clean TiN(100) slab, surface Ti atom (bonded to 5 N, and to F of the adsorbate; 0.2 Å above the adsorbate-free surface's top heavy atom) beside the adsorbed product of the step MoF6 → MoF5* + F*, 0.86 nm⁻² coverage
functional: r²SCAN on r²SCAN+rVV10 geometries
remark: the program warned about the relaxation's electronic state; may be in another magnetic state; the product may have lower forms
Bader charge on Ti in the ground state: 2.05 e
spin magnetic moment localised on the titanium site in the ground state (GS): 0.00 Bohr magnetons